Computed values

Crystal, Case, Functional, Remark, Result
"hydroxylated monoclinic HfO2(-111), with 2.3 terminal OH and 2.3 bridging OH per nm²", "reaction O-[C3H9Si]* + MoO2Cl2 → O-MoOCl2(O[C3H9Si])* at a full inhibitor layer of (dimethylamino)trimethylsilane (bound by SiMe3(NMe2) + H* → SiC3H9* + C2H7N; 3.1 per nm²), less one molecule per cell,, 1.31 nm² cell", rev-vdW-DF2//r2SCAN+rVV10, not checked against measurements; a higher saddle may lie on the way; the reference layer relaxed to a lower form, "apparent barrier (transition state vs. separated reactants) -0.88 eV; ETS − EIS, with the adsorbed state as initial state (IS) 0.69 eV"
a-Si3N4 with 4.3 NH2/nm² and 4.3 NH/nm², "reaction N-H* + SiHCl3 → N-SiHCl2* + HCl, supercell area of 1.16 nm²", optB88-vdW//r2SCAN+rVV10, "r2SCAN+rVV10 missed its lab check on barriers; a lower path may exist; an adduct forms first, over the path's highest saddle; its edge-sharing tetrahedra may be unusually reactive; one patch of a glass that a learned potential made; the slab has a lower form", "transition-state energy (relative to the separated reactants, after an earlier step) -0.42 eV; transition-state energy of an earlier step on adsorption (relative to the separated reactants) -0.31 eV"